Simulation summary

A complex of a substitutional Ti impurity at the Hf site and a substitutional F impurity at the O site in hafnium oxide (HfO2) (#29) (charge 0, spin 1/2, on the O site with 3 Hf at a mean 2.10 Å, about C1 symmetry, nucleus: F with 1 Ti at 2.15 Å and 2 Hf at 2.26 to 2.27 Å, part of the defect, 2.15 Å from the atom with the most spin) was studied in DD-PBE0 on HSE06 geometries (remark: the electron may be partly the host's own), where its ¹⁹F isotropic hyperfine interaction A_iso equals -2.86 MHz, its anisotropic hf coupling A_aniso of ¹⁹F (A∥ = A_iso + 2A_aniso) equals 10.9 MHz and its spin-up minus spin-down electron count in the atom's Voronoi cell equals 0.015 electrons.

Within PBEsol on HSE06 geometries, a complex of F in an interstitial position and a substitutional vanadium impurity at the Si site in 4H-silicon carbide (4H polytype, charge -1, spin 1/2, on the hexagonal site of Si, about Cs symmetry, nucleus: F with 2 Si at 1.87 to 1.88 Å and 1 V at 1.89 Å, part of the defect, 1.89 Å from the atom with the most spin) (remark: a mean over unlike nuclei or directions; in a test radical the isotropic part was over 25% off the all-electron value) is found to have a ¹⁹F isotropic hyperfine interaction A_iso of -2.02 MHz and an anisotropic hf coupling A_aniso of ¹⁹F (A∥ = A_iso + 2A_aniso) of 7.93 MHz.

Within DD-PBE0 on HSE06 geometries, a complex of a substitutional Ti impurity at the Mg site and a substitutional F impurity at the O site in magnesium oxide (MgO) (#225) (charge 0, spin 3/2, about Cs symmetry, nucleus: F with 3 Mg at 2.00 to 2.04 Å and 1 Ti at 2.28 Å, part of the defect, 2.28 Å from the atom with the most spin) is found to have a ¹⁹F isotropic hyperfine interaction A_iso of 203 MHz, an anisotropic hf coupling A_aniso of ¹⁹F (A∥ = A_iso + 2A_aniso) of -12.6 MHz and a spin-up minus spin-down electron count in the atom's Voronoi cell of 0.117 electrons.

Within PBEsol on HSE06 geometries, a complex of F in an interstitial position and a substitutional Be impurity at the Ga site in wurtzite gallium nitride (#186) (charge -1, spin 1/2, about Cs symmetry, nucleus: F with 1 Be at 1.54 Å, part of the defect, 2.05 Å from the atom with the most spin) (remark: in a test radical the isotropic part was over 25% off the all-electron value) is found to have a ¹⁹F isotropic hyperfine interaction A_iso of 424 MHz and an anisotropic hf coupling A_aniso of ¹⁹F (A∥ = A_iso + 2A_aniso) of 238 MHz.

Within r2SCAN on HSE06 geometries, a complex of a substitutional Mg impurity at the Ti site and a substitutional F impurity at the O site in tetragonal strontium titanate (charge 0, spin 1/2, on the O site with 4 Sr and 2 Ti at a mean 2.49 Å, about C1 symmetry, nucleus: F with 1 Mg at 2.02 Å, 1 Ti at 2.13 Å and 2 Sr at 2.63 Å, part of the defect, 2.84 Å from the atom with the most spin) (remark: this charge is never the stable one; some of the distortion may be the host's own; in a test radical the isotropic part was over 25% off the all-electron value) is found to have a ¹⁹F isotropic hyperfine interaction A_iso of -7.50 MHz and an anisotropic hf coupling A_aniso of ¹⁹F (A∥ = A_iso + 2A_aniso) of 1.13 MHz.